Formula & Symmetry & Case & Theory & Average volume per atom [Å³/atom] \\
\hline
Sn3NO4F3 & R3 & - & SevenNet-0 (machine-learned potential) & 18.7 \\
O8SnTi3 & Immm & - & hybrid DFT (HSE06) & 10.7 \\
CsIr3Rb2S6 & Cm & -1% biaxial strain in the (001) plane & PET-MAD-S 1.6+D3(BJ) (machine-learned potential) & 21.1 \\
ordered PbGe0.4Si0.6 & Imm2 & - & DFT (r2SCAN) & 30.0 \\
AgCu6Ir & P4/mmm & - & DFT-PBEsol & 12.4 \\
WRh2Cu & Fmmm & - & r2SCAN+SOC & 13.6 \\
SrPd2SiAs & I4mm & - & DFT-PBEsol & 18.5 \\
Cd2Mg2ZnSe5 & R3m & - & DFT (LDA) & 25.8 \\
As2W & P6422 & - & PET-OMat-S (machine-learned potential) & 16.5 \\
Sc2FePd & P4/mmm & - & OFR2 & 16.0 \\
CsKLi2Se4Zr & P2 & - & PET-OMAD-S (machine-learned potential) & 29.7 \\
AlCa3In2 & Cmmm & - & r2SCAN+rVV10 & 27.0 \\